Simulation summary

Within DD-PBE0 on HSE06 geometries, the W–Sc complex (W(Hf)–Sc(Hf)) in monoclinic hafnium dioxide (charge 0, spin 1/2, about C1 symmetry, nucleus: Hf with 7 O at 2.04 to 2.23 Å, 3.42 Å from the atom with the most spin) (remark: hardly checked against measurements for such a metal; the isotropic part lacks core polarization) is found to have an isotropic hyperfine coupling constant of ¹⁷⁷Hf of 25.1 MHz and an axial part (A∥ − A_iso)/2 of the ¹⁷⁷Hf hyperfine tensor of 0.94 MHz.